Computed values

Within r2SCAN+rVV10 on rev-vdW-DF2 geometries, an ordered monolayer of the sulfonic acid C12H26O3S (R-SO3H → RSO3* + H*, R = dodecyl, H* on a surface anion) on clean alpha-Al2O3 (1-102) (molecular coverage 2.74 nm⁻², 2 per periodic cell) (remark: not checked against measurements) is found to have a reaction energy per molecule (from the uncoated surface and the gas, negative if favourable) of -4.48 eV.

Within optB88-vdW on rev-vdW-DF2 geometries, an ordered monolayer of the alkyne C20H38 (R-C≡CH → RCC* + ½ H2, R = octadecyl) on (0001) face of bare cobalt (molecular coverage 5.44 nm⁻², 2 per periodic cell) (remark: not checked against measurements) is found to have a reaction energy per molecule (from the uncoated surface and the gas, negative if favourable) of -3.79 eV.

An ordered monolayer of the carboxylic acid C12H25NO2 (R-COOH → RCOO* + H*, R = 11-aminoundecyl, H* on a surface anion) on bare GaN(10-10) surface (molecular coverage 3.04 nm⁻², 1 per periodic cell) was studied in BEEF-vdW on rev-vdW-DF2 geometries (remark: not checked against measurements), where its reaction energy per molecule (from the uncoated surface and the gas, negative if favourable) equals -3.93 eV.

An ordered monolayer of the phosphonic acid C12H27O3P (R-PO(OH)2 → RPO3* + H2, R = dodecyl) on (111) face of bare silver (molecular coverage 3.97 nm⁻², 2 per periodic cell) was studied in rev-vdW-DF2 (remark: not checked against measurements), where its reaction energy per molecule (from the uncoated surface and the gas, negative if favourable) equals -0.61 eV, its reaction energy per area (from the uncoated surface and the gas, negative if favourable) equals -2.4 eV/nm² and its work function of the uncoated surface equals 4.80 eV.

An ordered monolayer of the carboxylic acid C8H8O2 (R-COOH → RCOO* + ½ H2, R = benzyl) on bare Cu(100) (3.94 molecules per nm², 2 per cell) was studied in rev-vdW-DF2 (remark: not checked against measurements), where its reaction energy per molecule (from the uncoated surface and the gas, negative if favourable) equals -1.37 eV, its reaction energy per area (from the uncoated surface and the gas, negative if favourable) equals -5.4 eV/nm² and its work function of the uncoated surface equals 4.82 eV.

An ordered monolayer of the carboxylic acid C7H6O2 (R-COOH → RCOO* + H*, R = phenyl, H* on a surface anion) on bare rutile GeO2(110) (molecular coverage 3.74 nm⁻², 2 per periodic cell) was studied in optB88-vdW on rev-vdW-DF2 geometries (remark: not checked against measurements; sensitive to the slab's thickness), where its reaction energy per molecule (from the uncoated surface and the gas, negative if favourable) equals -2.35 eV.

An ordered monolayer of the carboxylic acid C12H22O2 (R-COOH → RCOO* + ½ H2, R = undec-10-enyl) on (0001) face of bare ruthenium (molecular coverage 4.54 nm⁻², 2 per periodic cell) was studied in optB88-vdW on rev-vdW-DF2 geometries (remark: not checked against measurements), where its reaction energy per molecule (from the uncoated surface and the gas, negative if favourable) equals -2.60 eV.

Within optB88-vdW on rev-vdW-DF2 geometries, an ordered monolayer of the phosphonic acid C6H7O3P (R-PO(OH)2 → RPO3H* + ½ H2, R = phenyl) on (110) face of bare niobium (molecular coverage 3.72 nm⁻², 2 per periodic cell) (remark: not checked against measurements; a ring has leant over, and binds through its carbons; a proton has passed between the heads, so the equation gives their average form) is found to have a reaction energy per molecule (from the uncoated surface and the gas, negative if favourable) of -3.77 eV.

Within rev-vdW-DF2, an ordered monolayer of the alkyne C10H18 (R-C≡CH → RCC* + ½ H2, R = octyl) on (111) face of bare aluminum (molecular coverage 3.63 nm⁻², 1 per periodic cell) (remark: not checked against measurements; a thicker slab binds a little more weakly) is found to have a reaction energy per molecule (from the uncoated surface and the gas, negative if favourable) of -1.13 eV and a reaction energy per area (from the uncoated surface and the gas, negative if favourable) of -4.1 eV/nm².

Within rev-vdW-DF2, an ordered monolayer of the carboxylic acid C7HF5O2 (R-COOH → RCOO* + ½ H2, R = pentafluorophenyl) on (111) face of bare rhodium (molecular coverage 3.22 nm⁻², 2 per periodic cell) (remark: not checked against measurements) is found to have a reaction energy per molecule (from the uncoated surface and the gas, negative if favourable) of -1.30 eV, a reaction energy per area (from the uncoated surface and the gas, negative if favourable) of -4.2 eV/nm² and a work function of the uncoated surface of 5.45 eV.

An ordered monolayer of the carboxylic acid C9H18O2 (R-COOH → RCOO* + H*, R = octyl, H* on a surface anion) on bare rutile TiO2(110) (3.49 molecules per nm², 2 per cell) was studied in rev-vdW-DF2 (remark: not checked against measurements; sensitive to the slab's thickness), where its reaction energy per molecule (from the uncoated surface and the gas, negative if favourable) equals -2.18 eV and its reaction energy per area (from the uncoated surface and the gas, negative if favourable) equals -7.6 eV/nm².

An ordered monolayer of the alcohol C10H5F17O (R-OH → RO* + H*, R = 1H,1H,2H,2H-perfluorodecyl, H* on a surface anion) on bare wurtzite ZnO(10-10) (2.98 molecules per nm², 1 per cell) was studied in r2SCAN+rVV10 on rev-vdW-DF2 geometries (remark: not checked against measurements; protons moved, so the layer isn't quite the equation's product), where its reaction energy per molecule (from the uncoated surface and the gas, negative if favourable) equals -2.23 eV.